## Zr(NEtMe)4 adsorbed on hydroxylated bixbyite In2O3(111), with 3.4 bridging OH per nm², coverage 0.56 per nm², reacted: ZrC12H33N4 (with H from the surface, on O)
r2SCAN+rVV10 results
remark: not checked against measurements; other products may be lower
reactive adsorption energy from the gas (negative if exothermic): -2.24 eV